DFT results

Q: What does r²SCAN give for FeBi₃Sr₂O₁₂ (P3̄1m)?
A: The E_hull (compound itself excluded from the hull) is 46 meV atom⁻¹.

Q: What does r2SCAN+rVV10 give for LiInO₂ (lithium indium oxide) (R3̄m)?
A: The E_hull (compound itself excluded from the hull) is 18 meV atom⁻¹.

Q: What does r2SCAN+rVV10 give for BiAl₂As (I4̄2d) (remark: with spin-orbit coupling)?
A: The E_hull (compound itself excluded from the hull) is 64 meV atom⁻¹.

Q: What does r²SCAN give for Ga₁₆Co₇Sc (C2/m)?
A: The E_hull (compound itself excluded from the hull) is 97 meV atom⁻¹ and the N(E_F) is 0.31 per eV per atom.